We ran PBEsol ΔSCF on HSE06 geometries on an As atom (bonded to 1 Si at 2.41 Å, 1 Ga at 2.61 Å and 2 In at 2.67 to 2.73 Å; bonded to the added Si; 1.9 Å into the In0.5Ga0.5As from the interface) at a Ga dangling bond (backed by two As and one O) with Si in place of the Ga (charge +2; 0.9 Å into the In0.5Ga0.5As from the interface) in a stack of Al2O3-covered, cation-terminated In0.5Ga0.5As(001) (remark: atoms' shifts narrowly missed their lab check; one small model of the interface; the alloy is an ordered stand-in; includes a wider rearrangement of the stack; the defect has rebonded away from its first site) and found that its core-level As 3d binding-energy shift (relative to the mean line inside the In0.5Ga0.5As without the defect) is 0.88 eV, its initial-state part of the As 3d shift (relative to the mean line inside the In0.5Ga0.5As without the defect) is 0.97 eV and its final-state (screening) part of the As 3d shift (relative to the mean line inside the In0.5Ga0.5As without the defect) is -0.09 eV.

We ran HSE06 ΔSCF on r2SCAN geometries on As on the N site next to Be on the Ga site in hexagonal gallium nitride (charge +1, atom: As with 1 Be at 2.21 Å, 1 N at 2.22 Å and 3 Ga at 2.30 to 2.50 Å, part of the defect) (remark: such values missed their lab check) and found that its core-level As 3d binding-energy shift (relative to As on Ga's site at charge +2) is -3.44 eV.